Computed values

Task: estimate the GAM result for the (100) surface of Zr2TiSi2 (P4/mbm) (3.4 Å film).
Answer: work function 3.52 eV

Q: What does PBEsol give for SrPtAuAl5 (100) (Imm2, #44) (6.2-Å-thick slab)?
A: The work function is 4.02 eV.

Task: estimate the PBEsol result for the (110) surface of Sc2RuCo (P4/mmm) (8.8 Å film).
Answer: work function 4.06 eV

Task: estimate the HSE06 result for YAlSi (110) (I41md, #109) (7.2-Å-thick slab).
Answer: work function 3.88 eV

Q: What does HSE06 give for Ru2Ni2Cu (110) (I4/mmm, #139) (3.7-Å-thick slab)?
A: The work function is 4.80 eV.

Q: What does rev-vdW-DF2 give for a (110) film of RuPdGa2 (about 9 Å thick, with Al for the outermost Ga)?
A: The work function is 5.07 eV.

Q: What does HSE06 give for ScZr2Au6 (100) (C2/m, #12) (4.3-Å-thick slab)?
A: The work function is 3.53 eV.

Task: estimate the r2SCAN+SOC result for RuRh4 (10-11) (R-3m, #166) (6.9-Å-thick slab).
Answer: work function 4.75 eV

Task: estimate the MS-B86bl result for HfTiMoCo (110) (F-43m, #216) (4.4-Å-thick slab).
Answer: work function 4.05 eV

Task: estimate the rVV10 result for a sheet of Pd5SnSe2 (I4/mmm) (2 layers).
Answer: work function 4.96 eV

Task: estimate the r2SCAN result for Au3GeSb (010) (P-1, #2) (18.7-Å-thick slab).
Answer: work function 4.73 eV

Q: What does GAM give for the (100) surface of Ba5Sr4 (I4/mmm) (21.5 Å film)?
A: The work function is 2.46 eV.

Q: What does HSEsol give for a slab model of the (110) surface of Ca5PdAu4 (thickness ≈ 8 Å, Ag substituted for the outermost Au)?
A: The work function is 3.01 eV.

Q: What does LDA give for the (001) surface of Ti5Se4 (I4/m) (6.9 Å film)?
A: The work function is 3.74 eV.

Q: What does HSE06 give for the (001) surface of Nb2Sn (I4/mmm) (4.5 Å film)?
A: The work function is 3.38 eV.

Q: What does r2SCAN give for AgSn2Sb (11-20) (R-3m, #166) (4.2-Å-thick slab)?
A: The work function is 4.51 eV.

Task: estimate the optB88-vdW result for Hf2TaC2N (11-20) (P3m1, #156) (4.8-Å-thick slab).
Answer: work function 4.08 eV

Task: estimate the PBEsol result for a slab model of the (001) surface of ZrTa8Nb2 (~7 Å thick, indexed on the ordered crystal's axes, outermost Ta replaced by W).
Answer: work function 4.01 eV

Task: estimate the PBEsol result for the (001) surface of Ir8Al (I4/mmm) (5.8 Å film).
Answer: work function 5.43 eV

Task: estimate the BLYP result for SrMg2Ag4 (100) (I4/mmm, #139) (10.7-Å-thick slab).
Answer: work function 3.69 eV

Task: estimate the PBEsol result for V2Ru (010) (Cmcm, #63) (12.6-Å-thick slab).
Answer: work function 4.66 eV

Q: What does v2-sregTM give for Ba2Au (001) (Fd-3m, #227) (9.9-Å-thick slab)?
A: The work function is 2.51 eV.

Task: estimate the r2SCAN result for Br substituting for Se (next to 3 Bi) in a sheet of Ge2Bi2Se5 (5% Br) (remark: doubtful: the cells may differ in a second way, such as a distortion that only some of them made, so their differences needn't come from the stated change).
Answer: work function 4.23 eV

Task: estimate the r2SCAN result for ScNiSn (10-10) (P-62m, #189) (18.5-Å-thick slab).
Answer: work function 3.72 eV